DFT results

With PBE, we obtain for the (010) facet of Y2HfSiO7 in Cm (4.6 Å film) a calculated smallest direct gap of 3.402 eV. With PBE, we obtain for Ta3CN2 in Amm2 a volume per atom of 11.8 A^3/atom. Calculations on a Si-for-P substitution (Si(P)) (site 3 of 3) in Ga4Al2P3As3 in P3m1 (1 in 9) with PBEsol+D3(BJ) yield a calculated maximum bandgap in the neighbourhood of the Fermi energy of 0.886 eV and a calculated energy separation between the highest filled and lowest empty states of 0.000 eV. Calculations on ordered Ge0.5Si0.5O2 in Cmmm (under +2% of biaxial strain in the (001) plane ({001} on the underlying tetragonal axes)) with PBEsol yield a lattice parameter along the a axis of 6.183 Å, a b lattice parameter of 6.252 Å and a lattice constant c of 2.769 Å. With PBE+D3(BJ), we obtain for the (100) facet of CsNa2BO3 in Pmmn (8.8 Å film) (remark: doubtful: it includes the strain energy of another functional's geometry) a surface formation energy of 0.87 J/m2. With PBE+D3(BJ), we obtain for a Se-for-S substitution (Se(S)) (next to 3 Nb) in NbWS4 in P-6m2 (1 in 16) a lattice parameter along the a axis of 3.230 Å, a lattice constant c of 12.06 Å, an average nearest-neighbor distance at the 3-coordinate dopant site of 2.575 Å and a relative change in volume per atom of 0.955 %. Calculations on a neutral Sn vacancy in NbSnSe4 in P-3m1 (24-atom cell) with LDA yield a near-Fermi-level density of states (DOS, window half-width ≈ 0.4 eV) of 0.643 states/eV per atom. With PBEsol, we obtain for the (110) facet of chalcopyrite BeSiAs2 in I-42d (3.8 Å film) a surface formation energy of 0.82 J/m2. With PBE, we obtain for the (100) surface of Pb5SeTe4 in C2/m (6.6 Å film) a CBM depth below vacuum of 3.91 eV. Calculations on PdPt5Ge3 in Amm2 with PBEsol yield a lattice parameter along the a axis of 3.448 Å, a b lattice parameter of 11.75 Å, a lattice constant c of 6.711 Å, a crystal density of 15.88 g/cc, a mean distance to the closest neighbouring atom of 2.498 Å and a shortest interatomic distance of 2.443 Å. With r2SCAN, we obtain for a Ti-for-Nb substitution (Ti(Nb)) in Ba3MgNb2O9 in P-3m1 (25% Ti) (remark: doubtful: the cells may be in different spin or electronic states, so their differences needn't come from the stated change) a calculated maximum bandgap in the neighbourhood of the Fermi energy of 3.162 eV. Calculations on the (101) surface of La2Pd2Cd in P4/mbm (5.3 Å film) with PBEsol yield a work function of 2.89 eV. With PBE, we obtain for a Mg-for-Ca substitution (Mg(Ca)) in Ca3NbO4 in Pm-3m (1 in 12) (remark: doubtful: it includes the strain energy of another functional's geometry) a substitutional energy of 1.13 eV. Calculations on Zr2N in P42/mnm with r2SCAN yield a lattice parameter along the a axis of 5.416 Å and a lattice constant c of 3.304 Å. With r2SCAN, we obtain for the (11-20) facet of ordered Hg0.5Mg0.5Te in R3m (9.2 Å film) a CBM depth below vacuum of 3.96 eV. With PBE, we obtain for CaZn3Se4 in Amm2 a calculated smallest direct gap of 1.284 eV. Calculations on CoCu in P-6m2 with PBEsol yield an elastic tensor component C11 of 339.4 GPa, an elastic tensor component C12 of 187.3 GPa, an elastic tensor component C13 of 109.5 GPa, an elastic tensor component C33 of 346.5 GPa and an elastic tensor component C44 of 54.67 GPa. With PBE, we obtain for the (11-20) facet of WC-type NbN (4.4 Å film) (remark: doubtful: it includes the strain energy of another functional's geometry) a surface formation energy of 2.91 J/m2. Calculations on a neutral vacant Te site (Vac(Te)) (3-fold site) in a sheet of GeSb2Se2Te2 (28-atom cell) with HSE06@PBE (remark: doubtful) yield a valence band maximum below the vacuum level of 4.87 eV. Calculations on the (100) surface of Sr2TiSnO6 in I4/m (8.4 Å film) with PBEsol yield a calculated bandgap energy of 2.47 eV. Calculations on a freestanding sheet of Nb3MoS8 in R3m (2 layers) with PBE+D3(BJ) yield a near-Fermi-level density of states (DOS, window half-width ≈ 0.2 eV) of 0.653 states/eV per atom. With LDA, we obtain for the (001) facet of rutile MgF2 in P42/mnm (6.0 Å film) a CBM depth below vacuum of 2.28 eV. Calculations on the (11-20) surface of HgSiN2 in P3m1 (4.7 Å film) with PBE (remark: doubtful: the cells may differ in a second way, such as a distortion that only some of them made, so their differences needn't come from the stated change) yield a surface formation energy of -0.02 J/m2. With PBE, we obtain for a vanadium-for-W substitution in WO3 in P-421m (1 in 8) a lattice parameter along the a axis of 7.593 Å, a lattice constant c of 3.951 Å, an average nearest-neighbor distance at the 6-coordinate dopant site of 1.923 Å and a relative change in volume per atom of -0.774 %.